Simulation summary

We ran DFT (PBEsol) on chlorine interfacial diffusion at the coincidence-lattice interface of Rh(111) against O-terminated SiO2 α-quartz (0001) (commensurate 13:4 interface supercell, rotated 13.9°, SiO2 strained -1.5%/-1.5%) (remark: the same calculation in r2SCAN missed its lab check; an idealized interface; may depend on the cell's width) and found that its energy of substitutional Cl paired with an Rh-site vacancy, relative to the lowest-energy Cl state there is 0.00 eV.